Simulation summary

Compound  Symmetry  Case  Theory  Remark  Result
CoSi2 (cobalt disilicide)  No. 225  (111) cleavage with Pd replacing Co atoms at the fracture plane, CaF2-type structure, Pd areal density 2.05 nm⁻² or 1 per 4 in-plane primitive cells, neutral supercell, cut between layers spaced 1.53 Å, Si outermost on both faces  DFT (r2SCAN)  -  rigid separation energy (rigidly separated, far apart) 3.277 J/m²
bcc Mo Σ19 (116)[1-10] symmetric tilt grain boundary containing Zr  -  1 solute atom per 0.61 nm²  DFT (r2SCAN)  not checked against measurements  free-surface segregation energy from a substitutional site in bulk Mo (negative if bound) (solute left where the cleavage finds it) -0.75 eV